| Compound | Space group | System | Method | Remark | Result |
|---|---|---|---|---|---|
| elemental rhodium | Fm-3m, #225 | freestanding 0.43-nm-diameter nanowire oriented along the [111] direction, 7 atoms per unit cell | RPBE on rescaled r2SCAN geometries | functionals differ widely on its moments; another spin state competes | g(E_F), electronic density of states per atom at the Fermi level 3.66 states/(eV atom) |
| gaseous SO2H2 | - | name: dihydridodioxosulfur | PBE0-D3(BJ)//ωB97X-D3(BJ) | - | vertical IP 11.98 eV |
| wurtzite gallium mononitride | - | (Ge_Ga–H_i) defect complex, total magnetic moment 1 μB for q = +1 and 0 μB for q = 0, metastable configuration at q = 0 | HISS | one charge is never the lowest (negative U); the pair isn't bound at some charges; such barriers missed their lab check, and real ones can be far lower | classical electron capture barrier at charge +1 from the configuration coordinate diagram 0.01 eV; Marcus electron-capture barrier, q = +1 0.01 eV; classical barrier for hole capture at charge state 0 (configuration-coordinate diagram) 1.38 eV; Marcus barrier for hole capture in charge state 0 1.06 eV |
| W substituting for In, with extra H, close to the interface of amorphous Al2O3 with bixbyite-type In2O3(001) | - | at a depth of 3.7 Å from interface 1 in bixbyite In2O3 | hybrid DFT (HSE06) | one site in one model; the passivant doesn't stay bonded at the defect; not checked against measurements | binding energy (positive if bound) relative to interstitial H 7.3 Å into the bixbyite In2O3 (Fermi level at the VBM of bixbyite In2O3) -0.78 eV; binding energy (positive if bound) relative to interstitial H 7.3 Å into the bixbyite In2O3 (Fermi level at mid-gap of bixbyite In2O3) -0.78 eV; binding energy (positive if bound) relative to interstitial H 7.3 Å into the bixbyite In2O3 (Fermi level at the CBM of bixbyite In2O3) -0.45 eV |
| *CHCHCHC → *CCHCHC + *H over Ni(111) | - | - | RPBE//rev-vdW-DF2 | - | E_a from the adsorbed reactant 0.59 eV |
| AlN(0001) with NH3 adsorbed on a quarter of the first-layer Al atoms and NH2 on all the others | - | Cl atom (bonded to Al of the surface; accepting 4 H bonds from N) of reacted Si2Cl6 (split into Cl5H2NSi2 (with NH2 from the slab, with no bond to the surface) and Cl (on Al)), θ = 1.00 nm⁻² | PBEsol ΔSCF on r2SCAN+rVV10 geometries | its lab check passed, but had no case like this; the slab has an unscreened polarization field; the slab's own field lowers the top's lines by roughly 0.55 eV against the substrate's; other products may be lower | Cl 2p3/2 binding energy (referenced to the vacuum level of the adsorbate-free surface, calibrated to one measured line) 202.97 eV |
| gas-phase reaction ZrCp(NMe2)3 + NH3 → Zr(NH2)(NMe2)3 + CpH | - | - | transition-state theory on PBE0-D3(BJ) | not checked against measurements; the barrier from the reactants' complex may be much higher | log10 of the pseudo-first-order rate constant in s⁻¹ at 100 Pa of co-reactant and 200 °C -10.1; log10 of the pseudo-first-order rate constant in s⁻¹ at 100 Pa of co-reactant and 300 °C -7.9; log10 of the pseudo-first-order rate constant in s⁻¹ at 100 Pa of co-reactant and 400 °C -6.4 |
| diamond cubic Si | Fd-3m | Au on Si's site next to interstitial C, charge -2, spin 1/2, about Cs symmetry, nucleus: Si with 4 Si at 2.33 to 2.37 Å, 3.29 Å from the atom with the most spin, mean of 2 alike | hybrid DFT (HSE06) | the isotropic part lacks core polarization | isotropic hyperfine constant a(²⁹Si) -70.3 MHz; ²⁹Si anisotropic hyperfine parameter b (with A∥ = a + 2b) -6.06 MHz |
| one Na atom on free-standing pristine monolayer h-BN, at 6% biaxial tension | - | - | r2SCAN+rVV10 | not checked against measurements | E_b for penetration through the sheet, from the landing site 6.68 eV |
| B2 IrAl | - | - | LAK | not checked against measurements | combined area of the spin-up and spin-down Fermi surfaces 11.5 Å⁻²; average Fermi velocity 9.11 ×10⁵ m/s; g(E_F), electronic density of states per atom at the Fermi level 0.176 states/(eV atom) |
| gaseous Si(OH)3(OEt)⁺ | - | doublet, cation of: ethoxytrihydroxysilane | ωB97X-D3(BJ) | - | ZPE 3.057 eV |
| palladium ditelluride | P-3m1, #164 | r2SCAN lattice parameters and atomic positions | r2SCAN + Boltzmann transport with a constant mean free path | this method missed its lab check; without dispersion, so weakly bound layers or chains may lie too far apart | Hall carrier concentration n_H at 295 K (from the magnitude of the mean R_H) 1.38 ×10²² cm⁻³; Hall mobility at 295 K normalized to a 1 nm mean free path 3.22 cm²/(V s) |
| reaction NH3* + Cl* → NH2* + HCl* on Mo/Si-terminated tetragonal MoSi2(110) | - | - | rev-vdW-DF2 | not checked against measurements | reaction energy E_rxn, non-interacting separate adsorbates 1.25 eV |
| amorphous InGaZnO4 of low density (4.75 g/cm³) | - | O atom (of a hydroxyl; neighbours Ga at 1.96 Å (which has 3 O), Ga at 2.17 Å (5 O), In at 2.22 Å (5 O); H at 1.002 Å; 1.0 Å from the defect) at an O vacancy holding two H (charge +2; as one H on metal and a hydroxyl; the missing O was bonded to 1 Ga and 2 Zn; nearest metals Ga at 1.8 Å, Zn at 2.5 Å, Zn at 2.8 Å, In at 3.1 Å and Ga at 3.7 Å) | LAK on r2SCAN geometries | such values missed their lab check; a learned potential made the glass | C_Q(¹⁷O) -3.94 MHz; quadrupole asymmetry parameter η 0.29 |
| gaseous FeI2(CO)3⁺ | - | doublet, rearranged, cation of: tricarbonyldiiodoiron | B2GP-PLYP-D3(BJ)//ωB97X-D3(BJ) | the quartet is spin-contaminated, so the true gap may differ much; a ground state's spin is unsure; lacks the spin-orbit correction | ΔE_elec (quartet − doublet) 0.08 eV |
| tantalum(III) nitride | P-6m2, #187 | Si randomly substituted for Ta, Ta-site fraction 6%, overall site fraction 2.9/100 | DFT-PBEsol | - | g(E_F), electronic density of states per atom at the Fermi level 0.095 states/(eV atom) |
| rutile titanium(IV) oxide | - | point defect Ce_Ti | DD-RSH-CAM | less sure for a partly filled d or f shell; not checked against measurements | (0/2+) transition level above the valence band 0.59 eV; (0/2+) transition level below the conduction band 3.48 eV |
| gaseous CoOBr | - | name: bromooxocobalt | ωB97M-V without VV10//ωB97X-D3(BJ) | - | permanent dipole moment (PDM) 0.02 D |
| amorphous Al2O3 film surface with an areal OH density of 7.2/nm² | - | reaction [C6H5O]* + MoO2Cl2 → Cl* + [C6H5O]MoO2Cl at a full inhibitor layer of phenol (bound by phenol + OH* → C6H5O* + H2O; 3.6 per nm²), less one molecule per cell,, A = 1.11 nm², P = 10 Pa | transition-state theory on r2SCAN+rVV10 | not checked against measurements; from a constrained structure, not a true saddle; one patch of a glass that a learned potential made; the slab has a lower form; the top may be a constrained point on the way into the layer; with estimated vibrations | log₁₀ of the Arrhenius prefactor for the surface reaction starting from the adsorbed state, in s⁻¹, at 400 °C 13.2; log10[k(400 °C)/s⁻¹] for the adsorbed precursor state reacting 5.0 |
| wurtzite Ga0.75Sc0.25N alloyed with Y at 8.33% of the cation sites | - | zero stress, one Ga32Sc12Y4N48 special quasirandom structure (SQS), single-domain | r2SCAN+rVV10 | not checked against measurements | piezoelectric constant e33 1.94 C/m2; piezoelectric constant e31 -0.57 C/m2; piezoelectric constant e15 -0.30 C/m2; e31,f piezoelectric coefficient of a substrate-clamped film -1.61 C/m2 |
| porous carbon-doped oxide (SiCOH) with a methyl-to-silicon ratio of 2:3 (Si27C18O45H54 supercell) | - | one Ne atom, at rest in the lowest-energy site of one cell, centered 2.82 Å from the nearest atom of the pristine glass, shortest contact Ne–H 2.83 Å | r2SCAN+rVV10 | the glass is a bond-switching model | Bader effective charge of neon -0.02 e; maximum host-atom displacement 0.06 angstrom; ΔE_strain of the amorphous host 0.00 eV |
| La–Ge co-doped polar o-phase Hf0.5Zr0.5O2 (Pca2_1) with La on 12.5% and Ge on 6.25% of cation sites, compensated by vacancies on 3.12% of O sites | - | σ = 0, single SQS configuration, Hf13Zr13La4Ge2O62 | hybrid DFT (HSE06) | not checked against measurements; the polar phase is strongly distorted | Hill bulk modulus, B_H 175 GPa; G_VRH 73 GPa |
| molybdenum | Im-3m, #229 | freestanding 3 nm thick membrane with (111) surface orientation, made, thickness of 33 atomic planes | DFT (r2SCAN) | this method missed its lab check on elements' work functions | WF 4.01 eV |
| TiI4 on Si-terminated C54 TiSi2(111) with 17.6 preadsorbed Ti atoms per nm² | - | lateral cell area: 1.36 nm² | r2SCAN+rVV10//rev-vdW-DF2 | the same calculation in rev-vdW-DF2 missed its lab check on clean surfaces; an adsorbed state may be short-lived; it may split as it lands | energy of adsorption (negative = exothermic) -6.71 eV |